Simulation summary

Q: What does hybrid DFT (HSE06) give for tetragonal V₃W (No. 123)?
A: The average volume per atom is 13.7 Å^3/atom.

Task: estimate the hybrid DFT (HSE06) result for tetragonal LaAg₂Ga₂ (No. 139).
Answer: average volume per atom 21.3 Å^3/atom

Task: estimate the hybrid DFT (HSE06) result for tetragonal LiCuGa₂S₄ (No. 82).
Answer: average volume per atom 19.4 Å^3/atom

Q: What does DFT (PBEsol) give for orthorhombic HfZr₂TiO₈ (No. 44)?
A: The average volume per atom is 12.0 Å^3/atom.

Task: estimate the vdW-DF3-opt1 result for orthorhombic Na₄CsI₅ (No. 71).
Answer: average volume per atom 37.5 Å^3/atom

Q: What does DFT (PBEsol) give for cubic Ba₂ZrPbO₆ (No. 225) (uniaxial [111] strain of -0.5%)?
A: The average volume per atom is 15.0 Å^3/atom.

Task: estimate the DFT (PBEsol) result for Sc2GaAlN4 (P2/m) (+1% uniaxial strain along [100]).
Answer: average volume per atom 10.1 Å^3/atom

Q: What does DFT (r2SCAN) give for trigonal GeSiC (No. 156) (uniaxial [0001] strain of -1%)?
A: The average volume per atom is 14.0 Å^3/atom.

Q: What does DFT (r2SCAN) give for orthorhombic La₂WN₄ (No. 70)?
A: The average volume per atom is 17.1 Å^3/atom.

Task: estimate the DFT (PBEsol) result for cubic ScCu₄Cd (No. 216) ((110) in-plane biaxial strain of -1.2%).
Answer: average volume per atom 13.8 Å^3/atom

Q: What does MS-PBEl give for rhombohedral InBSb₂ (No. 160)?
A: The average volume per atom is 24.6 Å^3/atom.

Task: estimate the DFT (r2SCAN) result for rhombohedral Mg₃Zn₂O₅ (No. 166).
Answer: average volume per atom 9.5 Å^3/atom

Q: What does rVV10 give for Po3TeCl4 (Cm)?
A: The average volume per atom is 31.1 Å^3/atom.

Q: What does DFT (r2SCAN) give for orthorhombic W₃Cr (No. 65)?
A: The average volume per atom is 14.9 Å^3/atom.

Q: What does DFT (PBEsol) give for orthorhombic CsC (No. 71)?
A: The average volume per atom is 33.5 Å^3/atom.

Task: estimate the LAK result for tetragonal MgTiCuIn (No. 99).
Answer: average volume per atom 18.3 Å^3/atom